Ni(CH3N(CH3)CH2C(CH3)O)* on Al-terminated Ni2Al3(10-11) / rev-vdW-DF2 / nearest-neighbour Ni_ads–Al_surf distance 2.31 angstrom / nearest-neighbour C_ads–Al_surf distance 2.12 angstrom / nearest-neighbour O_ads–Al_surf distance 1.79 angstrom / d_max(C-C) within the adsorbate 1.56 angstrom / C–O bond length in the adsorbate 1.43 angstrom / Ni–N bond length in the adsorbate 2.03 angstrom
Ni(acac)2 adsorbed on Al/Ni-terminated NiAl(110) precovered with 1.2 acac per nm², 1.64 nm² cell, acac: acetylacetonate / rev-vdW-DF2 / nearest-neighbour Ni_ads–Al_surf distance 2.39 angstrom / nearest-neighbour O_ads–Ni_surf distance 2.06 angstrom